{"formula": "LiFeP", "sg": "#129", "case": "(100) surface plane, d_slab = 7.3 Å", "xc": "GGA-PBEsol", "remark": "doubtful", "electronic density of states near the Fermi level (within about 0.2 eV) [states/eV per atom]": 0.779}
{"formula": "AuAg3", "sg": "P63/mmc", "xc": "GGA-PBEsol", "electronic density of states near the Fermi level (within about 0.2 eV) [states/eV per atom]": 0.306}
{"formula": "CdO", "sg": "Fm-3m", "xc": "LDA", "electronic density of states near the Fermi level (within about 0.2 eV) [states/eV per atom]": 0.039}
{"formula": "full-Heusler LiIrGa2", "case": "(110) surface plane, d_slab = 10.6 Å", "xc": "r²SCAN", "electronic density of states near the Fermi level (within about 0.2 eV) [states/eV per atom]": 0.384}
{"formula": "Mo", "case": "(110) film, about 9 Å thick, with Ta for the outermost Mo", "xc": "r²SCAN", "electronic density of states near the Fermi level (within about 0.2 eV) [states/eV per atom]": 0.638}
{"formula": "ZrN", "case": "(10-10) slab, thickness ~8 Å, Ta replacing the outermost Zr atoms", "xc": "r²SCAN", "electronic density of states near the Fermi level (within about 0.2 eV) [states/eV per atom]": 0.241}
{"formula": "CoAg", "sg": "#187", "case": "(11-20) surface plane, d_slab = 6.7 Å", "xc": "GGA-PBEsol", "electronic density of states near the Fermi level (within about 0.2 eV) [states/eV per atom]": 1.172, "spin polarization ratio near the Fermi energy [%]": -70.86, "highest spin magnetic moment among all atomic sites [μB]": 1.751}
{"formula": "eta-AuSn4", "sg": "#68", "xc": "GGA-PBE", "electronic density of states near the Fermi level (within about 0.2 eV) [states/eV per atom]": 0.454}